Calculated properties

Formula  Symmetry  Case  Functional  Result  experimental value
Ru₂Ge₃  Pbcn  -  HSE06  calculated E_g (direct) 0.87 eV  band gap = 0.52 eV (orthorhombic, resistivity vs temperature)
Sc₂Ge₂O₇ (scandium pyrogermanate)  Fd3̄m  -  an optimally tuned hybrid (PBE-based)  optimally tuned short-range exact-exchange fraction 26.6 %; spread Ω of the Wannier function used in the optimal tuning 1.00 Å²  -
Sc₂MoO₆  P4₂/mnm  -  DD-RSH-CAM with spin-orbit coupling  calculated E_g^dir − E_g (DD-RSH-CAM) 0.00 eV  -
Heusler Pd2ZrAl  Fm-3m  -  r2SCAN  formation energy -0.8 eV/atom  -
defect chalcopyrite cadmium gallium selenide  -  -  r2SCAN+rVV10  formation energy -0.7 eV/atom  -
Ac₂HgIn  Pmma  -  r2SCAN  shear modulus of elasticity 14 GPa; Young modulus 39 GPa  -
Nb₁₆Be₂₄Si₈Br  P1  non-spin-polarized  r2SCAN  formation energy -0.3 eV/atom  -
Gd2HgS4  Fd-3m  -  r2SCAN  bulk modulus B_0 64 GPa  -
RuIr2  P-3m1  -  r2SCAN  elongation of the Wulff shape 1; flatness of the equilibrium crystal shape 1.155; Wulff-averaged surface energy 2.61 J m⁻²; formation energy at a particle size of 5 nm 0.282 eV/atom  -
Tm₄Ga₃Si  Pmm2  -  r2SCAN  bulk modulus B_0 84 GPa  -
Cu₁₆Zn₈Sn₇MoS₃₂  Cm  -  r2SCANh  calculated bandgap energy 1.2 eV  -
Cd₅SeS₄  R3m  -  r2SCAN+rVV10  calculated bandgap energy 1.2 eV  -
Ti₂NbO₆  P4₂/mnm  -  r2SCAN  shear modulus of elasticity 107 GPa; Young modulus 277 GPa  -
Ta₃AsTe₃  P6₃/m  -  r2SCAN  bulk modulus B_0 82 GPa  -
Mg₃₁NbC₄₈  Cm  -  r2SCAN  formation energy 0.1 eV/atom  -
Fe₇Al  I4/mmm  (114) face  r2SCAN  work function φ 4.8 eV  -
Cr₂GeO₆  P4₂/mnm  (210) face  r2SCAN  E_surf 1.2 J m⁻²  -
CdZn₂Te₃  Imm2  (010) face  r2SCAN  ionization energy 5.5 eV  -
Li₈Ta₇MoO₂₄  Cm  -  r2SCAN  formation energy -2.7 eV/atom  -
K2NiF4-type dicalcium silicate  -  Pᵢ defect  r2SCAN, against HSE06's band edges  donor transition level below the conduction band minimum 3.59 eV; acceptor energy level E_A measured from the top of the valence band 3.07 eV; deepest defect transition level, from the nearer of the VBM and CBM 3.05 eV  -
NiRh₂InB  P4/mmm  -  r2SCAN  average volume per atom 13 Å^3/atom  -
Cu7Zn4Ge  P-1  -  r2SCAN+rVV10  average volume per atom 12 Å^3/atom  -
La5Ge2C2  Pnma  (101) surface  r2SCAN+rVV10  E_surf 1.0 J m⁻²  -
KZnSb  P4/nmm  -  r2SCAN+rVV10  shear modulus of elasticity 14 GPa; Young modulus 36 GPa  -